crystal & space group & method & result \\
\hline
Cu$_3$AgPb$_2$Te$_6$ (copper silver lead telluride) & P1 & SevenNet-0 (machine-learned potential) & mean atomic volume 32 Å³/atom \\
K$_3$BBi$_2$ & C2/c & rSCAN & calculated electronic band gap 1.1 eV \\